First-principles data

C14H20N2NaO2P in Cc, N and O on each other's sites, charge: 0
functional: r2SCAN+rVV10
antisite pair formation energy (nearby sites): 1.08 eV

Ca4Ta2O9 in P-3c1, Ca and Ta on each other's sites, charge: 0
functional: r2SCAN
antisite pair formation energy (nearby sites): 1.86 eV

NbPt3 in Pmmn, Nb and Pt on each other's sites, charge: 0
functional: r2SCAN
antisite pair formation energy (nearby sites): 2.29 eV

L12 TaRh3, Rh and Ta on each other's sites, charge: 0
functional: r2SCAN
antisite pair formation energy (nearby sites): 3.14 eV

chalcopyrite In0.5Ga0.5As, Ga and In on each other's sites, charge: 0
functional: r2SCAN+rVV10
antisite pair formation energy (nearby sites): 0.15 eV

Sm11Ni4In9 in Cmmm, In and Ni on each other's sites, charge: 0
functional: r2SCAN
antisite pair formation energy (nearby sites): 1.65 eV

Sr6TaO8 in Fm-3m, Sr and Ta on each other's sites, charge: 0
functional: r2SCAN
antisite pair formation energy (nearby sites): 3.06 eV

Hf2ZrC3 in P-3m1, Hf and Zr on each other's sites, charge: 0
functional: r2SCAN
antisite pair formation energy (nearby sites): 0.01 eV

ZnMoTeO6 in P21212, Te and Zn on each other's sites, charge: 0
functional: r2SCAN+rVV10
antisite pair formation energy (nearby sites): 2.10 eV

Cu3GeO2(PO4)2 in P2_1/m, Cu and Ge on each other's sites, charge: 0
functional: r2SCAN
antisite pair formation energy (nearby sites): 2.57 eV

CuAlCr4Te8 in F-43m, Al and Cu on each other's sites, charge: 0
functional: r2SCAN+rVV10
antisite pair formation energy (nearby sites): 0.65 eV

NiTi3S6 in P-31c, Ni and Ti on each other's sites, charge: 0
functional: r2SCAN
antisite pair formation energy (nearby sites): 0.96 eV

Sr4Ru3O10 in Cmce, Ru and Sr on each other's sites, charge: 0
functional: r2SCAN
remark: ends as another defect, in which an exchanged atom lies far from the site that it was given
antisite pair formation energy (nearby sites): 4.65 eV

ordered InAs0.5P0.5 in P-4m2, As and In on each other's sites, charge: 0
functional: r2SCAN+rVV10
antisite pair formation energy (nearby sites): 3.22 eV

η-MgZn2, Mg and Zn on each other's sites, charge: 0
functional: r2SCAN
antisite pair formation energy (nearby sites): 1.13 eV

SrRu2O6 in P-31m, Ru and Sr on each other's sites, charge: 0
functional: r2SCAN
antisite pair formation energy (nearby sites): 6.37 eV

Hf12ZrN7 in R-3, Hf and Zr on each other's sites, charge: 0
functional: r2SCAN
antisite pair formation energy (nearby sites): -0.03 eV

Ba3Zn2As4 in C2/m, As and Zn on each other's sites, charge: 0
functional: r2SCAN+rVV10
antisite pair formation energy (nearby sites): 2.50 eV

Lu2Cu2O5 in Pna2_1, Cu and Lu on each other's sites, charge: 0
functional: r2SCAN
antisite pair formation energy (nearby sites): 1.81 eV

Y2PtSi3 in P6/mmm, Pt and Si on each other's sites, charge: 0
functional: r2SCAN
antisite pair formation energy (nearby sites): 0.80 eV

Cu2SnTe3 in Imm2, Cu and Sn on each other's sites, charge: 0
functional: r2SCAN+rVV10
antisite pair formation energy (nearby sites): 0.96 eV

ordered W0.75Mo0.25 in Fm-3m, Mo and W on each other's sites, charge: 0
functional: r2SCAN
antisite pair formation energy (nearby sites): 0.01 eV

LaCuSi in P6_3/mmc, Cu and Si on each other's sites, charge: 0
functional: r2SCAN
antisite pair formation energy (nearby sites): 0.79 eV

In2TeSe2 in I4_1md, In and Te on each other's sites, charge: 0
functional: r2SCAN+rVV10
remark: ends as another defect, in which an exchanged atom lies far from the site that it was given
antisite pair formation energy (nearby sites): 3.73 eV

Co2MnAl in Fm-3m, Co and Mn on each other's sites, charge: 0
functional: r2SCAN
antisite pair formation energy (nearby sites): 0.04 eV

LaP5 in P2_1/m, La and P on each other's sites, charge: 0
functional: r2SCAN
remark: ends as another defect, in which an exchanged atom lies far from the site that it was given
antisite pair formation energy (nearby sites): 2.57 eV

Sc2O2(SeO3) in P21/c, O and Se on each other's sites, charge: 0
functional: r2SCAN
remark: ends as another defect, in which an exchanged atom lies far from the site that it was given
antisite pair formation energy (nearby sites): 7.65 eV

BaAgSeF in P4/nmm, Ag and Ba on each other's sites, charge: 0
functional: r2SCAN
antisite pair formation energy (nearby sites): 3.93 eV

MgCoGe in P4/nmm, Co and Mg on each other's sites, charge: 0
functional: r2SCAN
antisite pair formation energy (nearby sites): 2.39 eV

ordered MoSe1.5S0.5 in P-6m2, S and Se on each other's sites, charge: 0
functional: r2SCAN+rVV10
antisite pair formation energy (nearby sites): -0.13 eV

Mg3Ni20B6 in Fm-3m, Mg and Ni on each other's sites, charge: 0
functional: r2SCAN
antisite pair formation energy (nearby sites): 0.76 eV

4H-SiC in P63mc, C and Si on each other's sites, charge: 0
functional: r2SCAN
antisite pair formation energy (nearby sites): 5.93 eV